DFT results

An O atom (bonded to 2 In and 2 Zn at 1.89 to 2.21 Å) in In-Zn-O in the amorphous phase (In:Zn at. ratio 2:1) (defect-free, quenched sample 4) was studied in LAK on r2SCAN geometries (remark: such values missed their lab check; a learned potential made the glass), where its oxygen-17 quadrupolar coupling C_Q equals -2.03 MHz.
Si replacing Y in cubic Y2O3 (charge 0, spin 1/2, on the Y site with 6 O at a mean 2.28 Å, about C1 symmetry, nucleus: O with 4 Y at 2.25 to 2.30 Å, 4.2 Å from the atom with the most spin) was studied in r2SCAN on HSE06 geometries (remark: this charge is never the stable one; in a test radical the isotropic part was over 25% off the all-electron value), where its isotropic ¹⁷O HFCC equals -9.53 MHz and its ¹⁷O dipolar hyperfine coupling T (A∥ = a_iso + 2T) equals -2.17 MHz.
zinc blende AlN with Sr on 4.17% of the cation sites and Ge on 4.17% of the cation sites (stress-free, one quasi-random Al44Sr2Ge2N48 cell) was studied in r2SCAN+rVV10 (remark: not checked against measurements), where its relative energy (wurtzite phase = 0) equals 64.7 meV per formula unit.
Within DD-PBE0, one F atom replacing one O atom in amorphous In-Zn oxide (In:Zn atomic ratio 1:3) (at an O site originally bonded to Zn at 1.93 Å, Zn at 2.02 Å, Zn at 2.03 Å, In at 2.11 Å) (remark: a learned potential made the glass; not checked against measurements; one site in one model) is found to have a Fermi level, counted upwards from the conduction band minimum, at which the ion takes two electrons and parts into a neutral O vacancy and a distant ion (charge +1) of 0.43 eV.
Within PBEsol on HSE06 geometries, Ca on Al's site next to Cl on O's site in alpha-Al2O3 (R-3c) (charge +1, spin 1/2, about C1 symmetry, nucleus: O with 4 Al at 1.87 to 2.22 Å and 1 O at 2.09 Å, with the most spin) is found to have an isotropic ¹⁷O HFCC of -39.7 MHz, a ¹⁷O dipolar hyperfine coupling T (A∥ = a_iso + 2T) of -68.8 MHz, a nuclear quadrupole coupling constant of ¹⁷O of -6.44 MHz and an atomic spin population (Voronoi partitioning) of 0.427 electrons.
a shorted capacitor of tetragonal (P4mm) BaTiO3 (001) between Ru(0001) electrodes (11 cation planes thick, ending in TiO2, hcp Ru strained to fit the film, abrupt single-domain model, at the interface that the polarization points toward) was studied in r2SCAN+rVV10 (remark: not checked against measurements), where its number of contacts from film O to electrode Ru, normalized by interface area equals 12.7 per nm², its shortest contact distance between film O and electrode Ru atoms equals 2.14 Å, its average O(film)–Ru(electrode) bond length equals 2.22 Å, its number of contacts from film Ti to electrode Ru, normalized by interface area equals 27.6 per nm², its shortest contact distance between film Ti and electrode Ru atoms equals 2.45 Å and its average Ti(film)–Ru(electrode) bond length equals 2.97 Å.
Within r2SCAN+rVV10, the band of the rock of CH3 bonded to C (mixed with the twist of CH2 bonded to Al and C; wag of CH2 bonded to Al and C; the lower in wavenumber of 2 such; 4 modes per cell) at the reacting site after the step O-H* + AlEt3 → O-AlEt2* + C2H6 on hydroxylated m-HfO2(-111) with 2.3 terminal and 2.3 bridging OH groups per nm² (1.3 nm² cell) (remark: such values missed their lab check in r2SCAN+rVV10; the product may have lower forms) is found to have a position of the band's lowest-lying mode in the harmonic approximation of 888 cm⁻¹, an ω_harm (highest mode of the band) of 965 cm⁻¹, a band position in the harmonic approximation with the electric vector perpendicular to the surface of 958 cm⁻¹ and a harmonic frequency ω as probed by a surface-parallel IR field of 941 cm⁻¹.
H diffusion along the Σ13 (431)[-111] symmetric tilt grain boundary in bcc Mo was studied in DFT-r2SCAN (remark: this method missed its lab check), where its energy difference between substitutional H and the most stable state of H there equals 1.47 eV and its interstitial hydrogen energy relative to the most stable hydrogen state there equals 0.00 eV.